DFT results

According to rev-vdW-DF2, ScCp3 adsorbed on Al/Sc-terminated Al3Sc(111) precovered with 10.3 Sc per nm² (2.03 nm² cell) (remark: an adsorbed state may be short-lived; it may split as it lands) has a net atoms-in-molecules (AIM) charge of the adsorbate of -5.64 e, a Δφ on adsorption of -0.34 eV and a maximum harmonic vibrational wavenumber of the adsorbate of 3144 cm⁻¹.
At the r2SCAN+rVV10 level, acetylacetone (enol) adsorbed on AlN(0001), with three F for every four top Al atoms (associative (non-dissociative) adsorption at 1.00 nm⁻²) (remark: the slab has an unscreened polarization field; a bond of the surface opens) shows a net QTAIM charge of the adsorbate of 0.02 e and a change in vacuum level on adsorption of -0.65 eV.
According to rev-vdW-DF2, H2O adsorbed on Ru(0001) precovered with 2.9 PF3 per nm² (1.02 nm² cell) has a net atoms-in-molecules (AIM) charge of the adsorbate of 0.07 e, a Δφ on adsorption of -0.40 eV and a maximum harmonic vibrational wavenumber of the adsorbate of 3653 cm⁻¹.
According to rev-vdW-DF2, Rh(CH2CHCHCH)Cp adsorbed on Rh(100) (remark: an adsorbate's ring lies on the surface, and has nearly left its metal) has a net atoms-in-molecules (AIM) charge of the adsorbate of -0.44 e, a change in work function due to adsorption of one adsorbate per 1.82 nm² of -0.80 eV and a maximum harmonic vibrational wavenumber of the adsorbate of 3069 cm⁻¹.
At the r2SCAN+rVV10 level, dicobalt hexacarbonyl tert-butylacetylene adsorbed on Si(111), with one Cl on each top Si atom (coverage 0.87 per nm², intact) shows a net QTAIM charge of the adsorbate of -0.01 e and a change in vacuum level on adsorption of 0.31 eV.
According to rev-vdW-DF2, SiH2I/Si-terminated Mo3Si(110) with an F precoverage of 14.8 nm⁻² (slab cell with a surface area of 1.35 nm²) (remark: the surface itself rearranges; the layer rearranges into a lower form than its reference; the layer has a lower arrangement that the search missed; may include a further rebuilding of the surface) has a net atoms-in-molecules (AIM) charge of the adsorbate of 0.01 e, a Δφ on adsorption of -0.37 eV and a maximum harmonic vibrational wavenumber of the adsorbate of 2162 cm⁻¹.
According to rev-vdW-DF2, CH2CCHNCH adsorbed on Al/Cu-terminated θ-CuAl2(101) has a net atoms-in-molecules (AIM) charge of the adsorbate of -2.00 e, a change in work function due to adsorption of one adsorbate per 1.41 nm² of -0.44 eV and a maximum harmonic vibrational wavenumber of the adsorbate of 3081 cm⁻¹.
At the rev-vdW-DF2 level, SiH3Cl on δ-Ni2Si(100) in the b < a < c setting, Ni-terminated, precovered with PF3 (2.9 nm⁻²) (slab cell with a surface area of 1.05 nm²) (remark: an adsorbed state may be short-lived; it may split as it lands) shows a net atoms-in-molecules (AIM) charge of the adsorbate of 0.02 e, a Δφ on adsorption of 0.04 eV and a maximum harmonic vibrational wavenumber of the adsorbate of 2180 cm⁻¹.
At the rev-vdW-DF2 level, Mo(CH3NCH2)(N(CH3)2) adsorbed on Mo/Si-terminated tetragonal MoSi2(110) shows a net atoms-in-molecules (AIM) charge of the adsorbate of -0.44 e, a change in work function due to adsorption of one adsorbate per 1.25 nm² of -0.89 eV and a maximum harmonic vibrational wavenumber of the adsorbate of 3022 cm⁻¹.
At the rev-vdW-DF2 level, the SiH3SiH2 adsorbate on the Co/Si-terminated CoSi(100) slab with a pre-existing Si adlayer of 13.7 atoms nm⁻² (slab cell with a surface area of 1.17 nm²) shows a net atoms-in-molecules (AIM) charge of the adsorbate of 0.06 e, a Δφ on adsorption of -0.02 eV and a maximum harmonic vibrational wavenumber of the adsorbate of 2152 cm⁻¹.
According to rev-vdW-DF2, CH2OH/Ir(100) (remark: some starts fell apart, so it may be short-lived) has a net atoms-in-molecules (AIM) charge of the adsorbate of -0.05 e, a change in work function due to adsorption of one adsorbate per 1.19 nm² of -0.48 eV and a maximum harmonic vibrational wavenumber of the adsorbate of 3455 cm⁻¹.
At the rev-vdW-DF2 level, adsorbed Ni(CH3N(CH2)CH2CH2N(CH3)CH3)Cl2 on the aluminum/nickel-terminated (110) surface of NiAl (remark: some starts fell apart, so it may be short-lived) shows a net atoms-in-molecules (AIM) charge of the adsorbate of -1.96 e and a change in work function due to adsorption of one adsorbate per 1.64 nm² of -0.82 eV.
According to rev-vdW-DF2, Co(NO) adsorbed on Al/Co-terminated CoAl(110) precovered with 11.0 O per nm² (0.91 nm² cell) has a net atoms-in-molecules (AIM) charge of the adsorbate of 1.00 e, a Δφ on adsorption of -0.99 eV and a maximum harmonic vibrational wavenumber of the adsorbate of 1874 cm⁻¹.
At the rev-vdW-DF2 level, TaF5/Si-terminated TaSi2(10-12) with an H precoverage of 13.8 nm⁻² (slab cell with a surface area of 1.53 nm²) shows a net atoms-in-molecules (AIM) charge of the adsorbate of -0.17 e, a Δφ on adsorption of 0.48 eV and a maximum harmonic vibrational wavenumber of the adsorbate of 680 cm⁻¹.
According to r2SCAN+rVV10, SiMe3(NHSiMe3) adsorbed on Ge(100)-(2×1), with one OH and one H on each dimer, and every OH on the same side of the row (associative (non-dissociative) adsorption at 0.78 nm⁻²) has a net QTAIM charge of the adsorbate of 0.04 e and a change in vacuum level on adsorption of -0.19 eV.
According to r2SCAN+rVV10, O2 adsorbed on α-quartz SiO2(10-10) with 7.6 vicinal silanols per nm² (coverage 0.76 per nm², intact) has a net QTAIM charge of the adsorbate of -0.01 e, a change in vacuum level on adsorption of -0.03 eV and a modulus of the adsorbate's Hirshfeld-projected spin magnetic moment of 1.98 Bohr magnetons.
According to rev-vdW-DF2, adsorbed CH3C(O)CHC(CH2)O on the Al/Cu-terminated (001) facet of the η2 phase of CuAl (lattice parameters a > c > b) has a net atoms-in-molecules (AIM) charge of the adsorbate of -1.73 e, a change in work function due to adsorption of one adsorbate per 1.23 nm² of -0.27 eV and a maximum harmonic vibrational wavenumber of the adsorbate of 3098 cm⁻¹.
At the rev-vdW-DF2 level, CH3CH2I adsorbed on Mo(110) precovered with 1.1 PhMe per nm² (slab cell with a surface area of 1.75 nm²) shows a net atoms-in-molecules (AIM) charge of the adsorbate of -0.15 e, a Δφ on adsorption of -0.33 eV and a maximum harmonic vibrational wavenumber of the adsorbate of 3035 cm⁻¹.
At the rev-vdW-DF2 level, SiH2N(CH3)2 adsorbed on the Si-terminated C54-TiSi2(111) surface precovered with 8.8 Si atoms/nm² (slab cell with a surface area of 1.36 nm²) shows a net atoms-in-molecules (AIM) charge of the adsorbate of 0.31 e, a Δφ on adsorption of -0.49 eV and a maximum harmonic vibrational wavenumber of the adsorbate of 3011 cm⁻¹.
According to rev-vdW-DF2, cyclo[CH(Si)CHCHCHCH] adsorbed on Ni/Si-terminated NiSi(010) (axes b < a < c) has a net atoms-in-molecules (AIM) charge of the adsorbate of -1.09 e and a change in work function due to adsorption of one adsorbate per 1.16 nm² of -0.67 eV.